strontium bismuth oxide SrBi2O6 (space group P-31m), at 9 GPa by DFT-HSE06 -> computed band gap 2.97 eV [experiment: SrBi2O6 (P-31m) at ambient pressure: optical gap = 1.93 eV (diffuse reflectance)]
S6TeZn7 (space group Imm2) by DFT-r2SCAN -> mean electron effective mass 0.18 electron masses
baddeleyite O2Ti by DFT-r2SCAN -> static dielectric constant 26.4 [experiment: O2Ti (phase not stated): static permittivity = 96 (ceramic)]
ordered RbCaAs0.5Sb0.5 (space group P4mm) by vdW-DF2 -> volume 39.9 Å³ per atom
intermetallic V4W (space group R-3m), at 12 GPa by rev-vdW-DF2 -> density of states within about 0.2 eV of the Fermi level 1.340 states/eV per atom
As2Ge2Te5 (space group P-3m1), under uniaxial strain of -1.5% in the [11-20] direction by CAM-B3LYP -> computed smallest direct gap 2.405 eV
molybdenum vanadium nitride MoVN (space group P3m1) by MACE-MPA-0 (machine-learned potential) -> formation energy -0.53 eV per atom
ordered SrLiSi0.5Ge0.5 (space group P4mm) by DFT (LDA) -> volume 22.8 Å³ per atom
Zr2Ni2Ga (space group Cmmm), on the lattice of Ti2Ni2Ga by DFT-r2SCAN -> mean distance to the nearest neighbour 2.449 Å, mean distance from the Zr site to its 13 nearest neighbours 2.766 Å
BaScAl (space group I4/mmm) by DFT-HSE06 -> computed band gap 0.00 eV
H2INa (space group P21/m) by rVV10 -> formation energy -0.76 eV per atom
barium calcium arsenide BaCa2As2 (space group P-3m1) by DFT-PBEsol -> elastic constant C33 49.54 GPa, elastic constant C44 30.34 GPa, Poisson's ratio (Hill average) 0.267, longitudinal speed of sound in a polycrystal 4.193 km/s, transverse speed of sound in a polycrystal 2.366 km/s, elastic Debye temperature 247.0 K
IMgS2Sb (space group C2/m) by DD-r2SCANH -> computed band gap 2.26 eV
TiSiC2 (space group P3m1) by DFT-HSE06 -> computed band gap 1.74 eV
CN2Ta3 (space group Amm2) by LAK (remark: doubtful: it includes the strain energy of another functional's geometry) -> formation energy -0.97 eV per atom
ordered Sr0.25Ca0.75S (space group P4/mmm) by DFT-PBEsol -> static dielectric constant 12.3